Computed values

When a nanosheet of zirconium niobium telluride (ZrNb2Te6) in #12 (1-layer) is calculated with r2SCAN+rVV10 (remark: doubtful: the cells may differ in a second way, such as a distortion that only some of them made, so their differences needn't come from the stated change), the density of electronic states g(E) within roughly 0.2 eV on either side of the Fermi level is 0.705 states/eV per atom.

When ZrCl (zirconium monochloride) in #164 is calculated with DFT-LDA, the density of electronic states g(E) within roughly 0.2 eV on either side of the Fermi level is 0.563 states/eV per atom and the Fermi-surface average of vF is 2.385 10⁵ m/s.

When Au2SnBi2 in P21/m is calculated with r²SCAN (remark: doubtful), the density of electronic states g(E) within roughly 0.2 eV on either side of the Fermi level is 0.342 states/eV per atom.

We ran HSE on terbium iridium silicide (TbIr2Si2) in #129 and found that its density of electronic states g(E) within roughly 0.2 eV on either side of the Fermi level is 0.380 states/eV per atom, its spin polarisation in the vicinity of the Fermi level is 0.66 % and its largest on-site spin moment is 6.086 μ_B. As measured, TbIr2Si2 (I, I4/mmm) has an ordered moment of 8.1 μB (for Tb).

When the (110) surface of CaZnSn intermetallic in #216 (thickness t = 4.7 Å) is calculated with GGA-PBEsol (remark: doubtful), the density of electronic states g(E) within roughly 0.2 eV on either side of the Fermi level is 0.422 states/eV per atom.

When a film, in (100) orientation, of yttrium scandium antimonide (YSc2Sb3) (slab thickness ca. 8 Å, Miller indices {110} referred to the underlying cubic lattice) is calculated with GGA-PBEsol, the density of electronic states g(E) within roughly 0.2 eV on either side of the Fermi level is 0.318 states/eV per atom.

We ran GGA-PBEsol on the (100) surface of TaNb8 in I4/mmm (14.7 Å film) and found that its density of electronic states g(E) within roughly 0.2 eV on either side of the Fermi level is 1.144 states/eV per atom.

When nickel germanide (Ni3Ge) in #59 is calculated with TASK, the density of electronic states g(E) within roughly 0.2 eV on either side of the Fermi level is 0.566 states/eV per atom.

When the (010) surface of La3Al2Sn2 intermetallic in #71 (thickness t = 9.1 Å) is calculated with r²SCAN, the density of electronic states g(E) within roughly 0.2 eV on either side of the Fermi level is 0.890 states/eV per atom.

When CaZn intermetallic in #221 is calculated with HSE, the density of electronic states g(E) within roughly 0.2 eV on either side of the Fermi level is 0.535 states/eV per atom and the Fermi-surface average of vF is 8.227 10⁵ m/s.

When the (110) surface of YScIrNi intermetallic in #216 (thickness t = 4.6 Å) is calculated with GGA-PBEsol, the density of electronic states g(E) within roughly 0.2 eV on either side of the Fermi level is 0.712 states/eV per atom.

We ran r2SCAN+D3(BJ)+SOC on the (100) surface of PtCu3 intermetallic in #139 (thickness t = 7.4 Å) and found that its density of electronic states g(E) within roughly 0.2 eV on either side of the Fermi level is 0.350 states/eV per atom.

We ran DFT-LDA on ZnAl in P4/mmm and found that its density of electronic states g(E) within roughly 0.2 eV on either side of the Fermi level is 0.313 states/eV per atom and its Fermi-surface average of vF is 15.61 10⁵ m/s.

We ran GGA-PBEsol on the (100) surface of TaW5 in C2/m (9.5 Å film) and found that its density of electronic states g(E) within roughly 0.2 eV on either side of the Fermi level is 0.814 states/eV per atom.

We ran vdW-DF-cx on the (001) β-Cu4Ti surface (thickness t = 12.8 Å) and found that its density of electronic states g(E) within roughly 0.2 eV on either side of the Fermi level is 0.587 states/eV per atom.

We ran HSE on the (110) surface of RuRh2NiAl4 intermetallic in #99 (thickness t = 4.2 Å) and found that its density of electronic states g(E) within roughly 0.2 eV on either side of the Fermi level is 0.421 states/eV per atom.

We ran GGA-PBEsol on the (110) Mo2Nb2CN3 surface in #10 (thickness t = 12.7 Å) and found that its density of electronic states g(E) within roughly 0.2 eV on either side of the Fermi level is 0.500 states/eV per atom.

We ran GGA-PBEsol on a (110) film of NbPdZn2 (about 8 Å thick (on the ordered crystal's own axes), with Ta for the outermost Nb) and found that its density of electronic states g(E) within roughly 0.2 eV on either side of the Fermi level is 0.704 states/eV per atom.

We ran r²SCAN on the (110) tetragonal germanium phosphide surface (thickness t = 12.5 Å) and found that its density of electronic states g(E) within roughly 0.2 eV on either side of the Fermi level is 0.342 states/eV per atom.

We ran DFT-LDA on a nanosheet of WTaS3Se in #6 (2 layers thick) and found that its density of electronic states g(E) within roughly 0.2 eV on either side of the Fermi level is 0.405 states/eV per atom.

When CaMnRuGe2 in I-4m2 is calculated with DFT-LDA, the density of electronic states g(E) within roughly 0.2 eV on either side of the Fermi level is 0.501 states/eV per atom, the spin polarisation in the vicinity of the Fermi level is -6.09 % and the largest on-site spin moment is 2.469 μ_B.

When YPt2Al in R-3m is calculated with r2SCAN+D3(BJ)+SOC, the density of electronic states g(E) within roughly 0.2 eV on either side of the Fermi level is 0.451 states/eV per atom and the Fermi-surface average of vF is 6.051 10⁵ m/s.

When the (11-20) surface of calcium nickel oxide (CaNiO3) in #167 (thickness t = 10.6 Å) is calculated with BEEF-vdW, the density of electronic states g(E) within roughly 0.2 eV on either side of the Fermi level is 0.611 states/eV per atom.

We ran r²SCAN on the (11-20) surface of niobium molybdenum nitride (NbMoN) in #156 (thickness t = 6.2 Å) and found that its density of electronic states g(E) within roughly 0.2 eV on either side of the Fermi level is 0.534 states/eV per atom.

When the (001) Sn3TeSe3 surface in #11 (thickness t = 11.6 Å) is calculated with SOGGA (remark: doubtful), the density of electronic states g(E) within roughly 0.2 eV on either side of the Fermi level is 0.491 states/eV per atom.

When the (110) surface of Ti2NbIn intermetallic in #225 (thickness t = 6.9 Å) is calculated with r²SCAN, the density of electronic states g(E) within roughly 0.2 eV on either side of the Fermi level is 1.384 states/eV per atom.

When the (110) surface of Au8Ag intermetallic in #139 (thickness t = 12.2 Å) is calculated with GGA-PBEsol, the density of electronic states g(E) within roughly 0.2 eV on either side of the Fermi level is 0.323 states/eV per atom.

We ran DFT-LDA on the (10-10) surface of Zr3Co2PdAl3 intermetallic in #189 (thickness t = 6.0 Å) and found that its density of electronic states g(E) within roughly 0.2 eV on either side of the Fermi level is 1.061 states/eV per atom.

When the (11-20) surface of Hf2Ni3CuAl2 intermetallic in #156 (thickness t = 8.2 Å) is calculated with r2SCAN+rVV10, the density of electronic states g(E) within roughly 0.2 eV on either side of the Fermi level is 0.640 states/eV per atom.

We ran r2SCAN+rVV10 on the (001) surface of In (indium) in #213 (thickness t = 4.0 Å) and found that its density of electronic states g(E) within roughly 0.2 eV on either side of the Fermi level is 0.317 states/eV per atom.

We ran r2SCAN+SOC on the (111) surface of Ti3Te in Pm-3m (7.1 Å film) and found that its density of electronic states g(E) within roughly 0.2 eV on either side of the Fermi level is 1.454 states/eV per atom.

When the (11-20) surface of La4Zn3Ga intermetallic in #166 (thickness t = 5.2 Å) is calculated with HISS, the density of electronic states g(E) within roughly 0.2 eV on either side of the Fermi level is 1.045 states/eV per atom.